DFT results

| Formula | Space group | System | Theory | Remark | CBM effective mass [m₀] |
|---|---|---|---|---|---|
| C<sub>3</sub>H<sub>7</sub>NO<sub>2</sub>Se | P2<sub>1</sub>2<sub>1</sub>2<sub>1</sub> | - | r2SCAN+D3(BJ)-ATM | - | 1.94 |
| C<sub>16</sub>H<sub>4</sub>F<sub>6</sub>P<sub>2</sub>Se<sub>2</sub> | P-1 | 1.5 GPa | optB88-vdW | - | 3.93 |
| CH4N2S | P21/c | at 2 GPa | HISS | - | 0.85 |
| Ga2 O4 Zn1 | Cmcm | - | PBEsol | - | 0.20 |
| Ir1 O6 Sc3 | R-3 | - | PBEsol | doubtful | 2.60 |
| Cs2 Na1 P1 | P6<sub>3</sub>/mmc | - | HSE06 | doubtful: it relaxed to a cell whose proportions differ from the given one's by over 8% | 0.19 |
| ordered Mg<sub>2</sub>SeI<sub>1.5</sub>Br<sub>0.5</sub> | Cm | - | r2SCAN+D3(BJ)-ATM | doubtful | 0.40 |
| Al4 In2 P1 Sb5 | Cm | - | PBEsol | - | 0.06 |
| C<sub>6</sub>H<sub>10</sub>INO<sub>2</sub> | P-1 | - | HSE06+D3(BJ) | - | 3.45 |
| I1 O1 Y1 | R-3m | -2.4% equibiaxial strain in (0001) | LDA | - | 1.26 |
| SrClI | C2/m | on the lattice of CaClI | LDA | - | 0.62 |
| C12H12N2S2 | P-1 | at 3 GPa | r2SCAN+rVV10 | - | 1.02 |
| Ba1 Ge7 P12 | R-3 | - | TASK | - | 0.76 |
| Ga2 Te5 | I4/m | +2% [100] uniaxial strain | PBEsol | doubtful | 0.16 |
| C<sub>10</sub>H<sub>10</sub>O<sub>2</sub>S<sub>2</sub> | C2/c | -0.75% equibiaxial strain in (010) | HSE06+D3 | - | 2.53 |
| ordered Cd<sub>0.375</sub>Hg<sub>0.25</sub>Zn<sub>0.375</sub>S | P3m1 | uniaxial ε_[0001] = -1.5%, ε<sub>⊥</sub> = 0 | PBEsol | - | 0.09 |
| C<sub>3</sub>H<sub>6</sub>N<sub>8</sub> | P-1 | +2% equibiaxial strain in (001) | r2SCAN+D4 | doubtful | 4.50 |
| Al1 Li1 O2 | P6<sub>3</sub>/mmc | 4 GPa | HSE06 | - | 0.51 |
| Cl4 Ge1 Li2 | I4/mmm | fixed Li<sub>2</sub>GeBr<sub>4</sub> cell | rev-vdW-DF2 | - | 0.33 |
| ordered Cd<sub>0.5</sub>Hg<sub>0.25</sub>Mg<sub>0.25</sub>Te | Cm | - | LDA | - | 0.05 |
| hexagonal SrNiO<sub>3</sub> | P6<sub>3</sub>/mmc | -3% [1-100] uniaxial strain | r2SCAN | doubtful | 1.34 |
| Al2 Ba1 O6 Zr1 | R32 | 12 GPa | PBEsol | - | 1.46 |
| Hf1 O7 Sr3 Ti1 | I4mm | - | revTPSS | - | 0.66 |
| Xe | Fm-3m | - | HSE06+D3 | - | 0.45 |
| Al1 B1 Ga1 P3 | Imm2 | fixed InAlBP<sub>3</sub> cell | PBEsol | - | 0.36 |
| In2 Mg1 Se2 Te2 | C2 | -3.6% equibiaxial strain in (001), other strain components zero | PBEsol | - | 0.12 |
| C12H8AgN5O3 | C2 | - | r2SCAN+D3(BJ)-ATM | - | 2.57 |
| K2SnH5F | I4mm | - | LDA | - | 0.45 |
| ilmenite-type LiNbO<sub>3</sub> | R-3 | - | mBEEF | doubtful | 2.21 |
| Br1 Cl3 Ga1 Na1 | Cm | uniaxial ε_[010] = -3.6%, ε<sub>⊥</sub> = 0 | PBEsol | - | 0.62 |
| CuScSe2 | P3m1 | - | r2SCAN | - | 0.76 |
| ordered Cd<sub>0.6</sub>Zn<sub>0.4</sub>S<sub>0.2</sub>Te<sub>0.8</sub> | Cm | 3 GPa | r2SCAN | - | 0.12 |